Simulation summary

gaseous GaMe3(OH2), name: aquatrimethylgallium / ωB97X-D3(BJ) / shortest distance from the central gallium atom to a ligand carbon atom: 1.976 Å / longest Ga–C distance from the central atom to a ligand: 1.988 Å / Ga–O distance: 2.260 Å / C-Ga-C bond angle (min.): 118 ° / maximum C–Ga–C valence angle: 119 ° / smallest angle subtended at gallium by its carbon and oxygen neighbours: 94 °